First-principles data

According to hybrid DFT (HSE06), the (11-20) facet of CuLa2Si (space group R3m) (6.3 Å thick layer) has an electronic density of states near the Fermi level (within about 0.2 eV) of 0.658 states/eV per atom. At the hybrid DFT (HSE06) level, the (100) facet of Fe2NiPt (space group I-4m2) (5.5 Å thick layer) shows an electronic density of states near the Fermi level (within about 0.2 eV) of 0.229 states/eV per atom, a spin polarisation near the Fermi level of 0.19 % and a largest local spin magnetic moment μ_spin of 3.432 μB. According to hybrid DFT (HSE06), the (100) facet of Pd4PtTa2 (space group C2/m) (13.3 Å thick layer) has an electronic density of states near the Fermi level (within about 0.2 eV) of 0.405 states/eV per atom. According to DFT-PBEsol, the (100) facet of AsCuPd6 (space group I4/mmm) (4.0 Å thick layer) (remark: doubtful) has an electronic density of states near the Fermi level (within about 0.2 eV) of 0.947 states/eV per atom. According to DFT (LDA), the (100) surface of SrHfPt (space group P4/nmm) (11.7 Å film) has an electronic density of states near the Fermi level (within about 0.2 eV) of 1.166 states/eV per atom. According to DFT (LDA), the (100) facet of IrRu3 (space group Imm2) (8.1 Å thick layer) has an electronic density of states near the Fermi level (within about 0.2 eV) of 1.522 states/eV per atom. At the DFT (r2SCAN) level, the (100) facet of GeTaV (space group P4/nmm) (8.9 Å thick layer) shows an electronic density of states near the Fermi level (within about 0.2 eV) of 0.689 states/eV per atom. At the DFT-PBEsol level, the (100) surface of BaPd2Sn2 (space group P4/nmm) (4.7 Å film) shows an electronic density of states near the Fermi level (within about 0.2 eV) of 0.629 states/eV per atom. At the hybrid DFT (HSE06) level, the (110) surface of ScAuZnIn (space group F-43m) (7.0 Å film) (remark: doubtful) shows an electronic density of states near the Fermi level (within about 0.2 eV) of 0.485 states/eV per atom. According to DFT (r2SCAN), the (100) facet of Ga2LaPdPt (space group P4/nmm) (6.5 Å thick layer) has an electronic density of states near the Fermi level (within about 0.2 eV) of 0.517 states/eV per atom. At the DFT (r2SCAN) level, a slab model of the (11-20) surface of ruthenium monoboride (RuB) (about 7 Å thick, with cobalt in place of the outermost ruthenium) shows an electronic density of states near the Fermi level (within about 0.2 eV) of 0.264 states/eV per atom, a spin polarisation near the Fermi level of -10.59 % and a largest local spin magnetic moment μ_spin of 1.001 μB. According to DFT (r2SCAN), a slab model of the (100) surface of CoPt2Rh6 (≈11-Å-thick layer with the outermost Rh substituted by Cu, indices in the ordered crystal's lattice basis) has an electronic density of states near the Fermi level (within about 0.2 eV) of 1.244 states/eV per atom, a spin polarisation near the Fermi level of -4.22 % and a largest local spin magnetic moment μ_spin of 2.283 μB.